Simulation summary

At the HSE06 on r2SCAN geometries level, an O atom (bonded to 3 In and 1 Zn; 3.34 Å from the defect) at interstitial H (charge +1; as a hydroxyl; nearest metals Zn at 2.4 Å, In at 2.7 Å, In at 2.7 Å, Zn at 2.8 Å and In at 2.9 Å) in amorphous In-Zn-O with In:Zn = 2:1 (remark: such values missed their lab check; a learned potential made the glass; includes a lasting rearrangement of the glass) shows a ¹⁷O C_Q of 3.91 MHz.
According to r2SCAN, an O atom (bonded to 1 Ga and 3 Zn; 2.62 Å from the defect) at interstitial H (charge +1; as a hydroxyl; nearest metals Ga at 2.3 Å, Ga at 2.4 Å, Zn at 2.6 Å, Zn at 2.6 Å and Ga at 2.9 Å) in non-crystalline InGaZnO4 (remark: such values missed their lab check; a learned potential made the glass) has a ¹⁷O C_Q of -2.51 MHz and an EFG tensor asymmetry of 0.57.
According to r2SCAN, an O atom (bonded to 3 In and 1 Zn; 3.79 Å from the defect) at interstitial H (charge +1; as a hydroxyl; nearest metals Zn at 2.4 Å, In at 2.5 Å, In at 2.6 Å, In at 2.7 Å and In at 2.7 Å) in amorphous InGaZnO_x (In/Ga/Zn molar ratio 4/1/1) (remark: such values missed their lab check; a learned potential made the glass) has a ¹⁷O C_Q of 1.45 MHz and an EFG tensor asymmetry of 0.86.
According to r2SCAN, an O atom (bonded to 2 In, 1 Ga and 1 Zn at 1.85 to 2.41 Å) in amorphous InGaZnO_x (In/Ga/Zn molar ratio 1/3/2) (quenched, defect-free, sample ID 5) (remark: such values missed their lab check; a learned potential made the glass) has a ¹⁷O C_Q of 2.63 MHz and an EFG tensor asymmetry of 0.49.
At the LAK on r2SCAN geometries level, an O atom (bonded to 2 In and 1 Zn; 2.76 Å from the defect) at an O vacancy holding two H (charge +2; as one H on metal and a hydroxyl; the missing O was bonded to 4 In; nearest metals In at 2.1 Å, In at 2.3 Å, In at 2.6 Å, In at 2.6 Å and In at 3.3 Å) in amorphous InGaZnO_x (In/Ga/Zn molar ratio 4/2/3) (remark: such values missed their lab check; a learned potential made the glass) shows a ¹⁷O C_Q of 4.68 MHz.
At the HSE06 on r2SCAN geometries level, an O atom (bonded to 1 In and 2 Ga at 1.85 to 2.11 Å) in amorphous In-Ga-Zn oxide (In:Ga:Zn = 1:2:1) (defect-free, quenched sample 2) (remark: such values missed their lab check; a learned potential made the glass) shows a ¹⁷O C_Q of 6.16 MHz.
According to LAK on r2SCAN geometries, an O atom (bonded to 3 In and 1 Ga at 1.85 to 2.31 Å) in amorphous InGaZnO_x (In/Ga/Zn molar ratio 2/3/1) (quenched, defect-free, sample ID 1) (remark: such values missed their lab check; a learned potential made the glass) has a ¹⁷O C_Q of 2.54 MHz.
According to LAK on r2SCAN geometries, an O atom (bonded to 2 In and 1 Zn at 1.94 to 2.18 Å) in amorphous In-Ga-Zn oxide (In:Ga:Zn = 3:1:2) (defect-free, quenched sample 4) (remark: such values missed their lab check; a learned potential made the glass) has a ¹⁷O C_Q of 2.12 MHz.
According to LAK on r2SCAN geometries, an O atom (bonded to 1 In and 2 Ga at 1.82 to 2.25 Å) in amorphous In-Ga-Zn oxide (In:Ga:Zn = 2:2:1) (defect-free, quenched sample 7) (remark: such values missed their lab check; a learned potential made the glass) has a ¹⁷O C_Q of 4.16 MHz.
At the r2SCAN level, an O atom (bonded to 1 Ga and 2 Zn; 3.71 Å from the defect) at interstitial H (charge -1; as a hydroxyl; nearest metals Ga at 2.3 Å, Zn at 2.4 Å, Zn at 2.5 Å, Ga at 2.6 Å and In at 2.8 Å) in amorphous In-Ga-Zn oxide (In:Ga:Zn = 1:1:2) (remark: such values missed their lab check; a learned potential made the glass; metals trap two of the electrons, and in HSE06 such forms are almost never as stable as charge +1; includes a lasting rearrangement of the glass; the sign means little, as η is near 1) shows a ¹⁷O C_Q of 4.58 MHz and an EFG tensor asymmetry of 0.96.
At the HSE06 on r2SCAN geometries level, an O atom (bonded to 3 In and 2 Zn at 2.10 to 2.30 Å) in amorphous In-Zn-O with In:Zn = 1:2 (quenched, defect-free, sample ID 2) (remark: such values missed their lab check; a learned potential made the glass) shows a ¹⁷O C_Q of -2.09 MHz.
According to r2SCAN, an O atom (bonded to 2 Ga and 1 Zn at 1.81 to 1.99 Å) in amorphous In-Ga-Zn oxide (In:Ga:Zn = 1:4:1) (defect-free, quenched sample 1) (remark: such values missed their lab check; a learned potential made the glass) has a ¹⁷O C_Q of 5.04 MHz and an EFG tensor asymmetry of 0.73.
At the HSE06 on r2SCAN geometries level, an O atom (bonded to 3 In; 3.95 Å from the defect) at an O vacancy holding one H (charge +1; as H on metal; the missing O was bonded to 4 In; nearest metals In at 2.0 Å, In at 2.3 Å, In at 2.5 Å, In at 2.7 Å and In at 3.6 Å) in amorphous InGaZnO_x (In/Ga/Zn molar ratio 2/1/1) (remark: such values missed their lab check; a learned potential made the glass) shows a ¹⁷O C_Q of -5.43 MHz.
At the r2SCAN level, an O atom (bonded to 3 Ga; 3.43 Å from the defect) at an O vacancy (charge +2; the missing O was bonded to 2 Ga; nearest metals Ga at 2.4 Å, Ga at 2.7 Å, Ga at 3.0 Å, Ga at 3.3 Å and Ga at 3.5 Å) in amorphous Ga2O3 (remark: such values missed their lab check; a learned potential made the glass) shows a ¹⁷O C_Q of 6.17 MHz and an EFG tensor asymmetry of 0.53.
At the HSE06 on r2SCAN geometries level, an O atom (bonded to 1 In, 1 Ga and 1 Zn at 1.83 to 2.15 Å) in amorphous In-Ga-Zn oxide (In:Ga:Zn = 2:1:2) (defect-free, quenched sample 2) (remark: such values missed their lab check; a learned potential made the glass) shows a ¹⁷O C_Q of 5.21 MHz.